- barium tantalum sulfide (Ba3Ta2S8) (P2/m, no. 10): r2SCAN+rVV10 formation energy -1.83 eV/atom